Crystal, Case, Theory, Nearest Rh neighbour distance from the Zn solute [Å], Zn solute charge from Bader analysis [e], Voronoi volume of the Zn solute [Å^3]
Zn segregated at the Σ9 (114)[11̄0] symmetric tilt grain boundary in fcc Rh, "lowest-energy site, one solute atom per 1.23 nm²", r2SCAN, 2.67, 0.54, 15.3